Calculated properties

Ga7P4AsSb2 in Cm, neutral Ga vacancy (site 3 of 7), 28-atom cell; rMS-RPBEl; computed gap between filled and empty levels 0.000 eV
hexagonal Co$_{5}$Cu in P-6m2, (11-20) face, 3.7-Å-thick slab; PBEsol+DMFT; largest lasting moment of a d shell in the paramagnet 1.612 μB; largest instantaneous moment of a d shell 1.878 μB; mass enhancement of the quasiparticles 5.396
rhombohedral Ca$_{2}$RuZn$_{3}$ in R-3m, Na substituting for Ca (Na$_{\mathrm{Ca}}$), 1 out of 8; BEEF-vdW; density of states within about 0.4 eV of the Fermi level 0.495 states/eV per atom
MgZn3SeTe3 in Cm, (010) surface, 6.4 Å film; hybrid DFT (HSE06); electron affinity 3.06 eV